First-principles data

At the DFT-r2SCAN level, a random alloy of Cu3AsSSe3 [I-42m] shows a formation energy of -0.21 eV/atom.

According to r2SCAN with HSE06 band edges, V_{Ga} in SrGaAlS₄ [No. 125] (defect formation energy minimized over growth conditions) (remark: further charges may be stable) has a midgap formation energy of 2.67 eV.

At the r2SCAN with HSE06 band edges level, V_{N} in Li₈N₂Te [No. 109] (defect formation energy minimized over growth conditions) shows a midgap formation energy of 0.82 eV.

According to DFT-r2SCAN, V_{In}⁰ in YMgIn [No. 189] (1a site (0, 0, 0), In-rich conditions) has an E_f of 2.40 eV.

According to r2SCAN+rVV10 with HSE06 band edges, Er_{Ba} in BaGa₂Se₄ [No. 66] (defect formation energy minimized over growth conditions) has a midgap formation energy of 0.81 eV.

According to DFT-HSE06, the (010) surface of Cu2CdSiS4 [Pmn21] (ending in 2 S over 2 Cu, from the bulk band edges) has a VBM depth below vacuum of 5.89 eV.

At the DFT-r2SCAN level, a small hole polaron in double perovskite Cs₂NaScF₆ shows a self-trapping energy of 1.57 eV, a height of the level above the top of the valence band of 4.28 eV and a structural distortion energy ΔE_dist of 2.71 eV.

At the DFT-r2SCAN level, the GdRu₂Ge₂ (001) surface [No. 139] (half a layer of Gd termination above Ge) shows a half the trace of the surface stress tensor (tensile positive) of 0.2 N/m.

According to DFT-HSE06, Ni_{Na} in Na₃BP₂ [No. 14] (crystallographic site 4e, x/a = 0.26, y/b = 0.71, z/c = 0.18) has a donor level (0/+1) above E_v of 0.67 eV, a donor level (0/+1) below E_c of 1.94 eV, an acceptor level (-1/0) above E_v of 2.24 eV and an acceptor level (-1/0) below E_c of 0.37 eV.

According to DFT-r2SCAN, the (101) surface of FeSn2 [I4/mcm] (ending in Sn over Fe) has a workfunction of 4.29 eV.

According to r2SCAN+rVV10, the sulvanite-type Cu₃VTe₄ (111) surface [No. 215] (V termination above 4 Te and, on the other side, 3 Cu termination above 4 Te) has an avg. surface energy γ_s of 0.69 J/m² and an average tensile surface stress (τ_11 + τ_22)/2 of 0.1 N/m.

At the DFT-r2SCAN level, the calcite-type ScBO₃ (011̄2) surface (half a layer of O termination above half a layer of BO, half a layer of O and Sc, from the bulk band edges) shows an electron affinity (EA) of 3.54 eV.

According to DFT-HSE06, the CuRhSnS₄ (011) surface [No. 74] (Cu termination above 4 S, from the bulk band edges) has an electron affinity (EA) of 5.19 eV.

At the DFT-HSE06 level, a randomly mixed alloy of YₓSc₁₋ₓVO₄ (x = 0.1) [No. 88] shows a separation between the VBM and the conduction-band edge close to wave vector (0.55, 0.38, 0) of 4.07 eV and a separation between the VBM and the conduction-band edge close to wave vector (0.01, 0.27, 1) of 4.25 eV.

According to DFT-r2SCAN, the YAl₂Ge₂ (0001) surface [No. 164] (Al termination above Ge) has a change in distance of the outermost Al atoms from the slab midplane on relaxation of -0.11 Å.

At the DFT-r2SCAN level, a randomly mixed alloy of InₓGa₁₋ₓN (x = 0.117) [No. 186] shows a volume of 11.8 A^3/atom.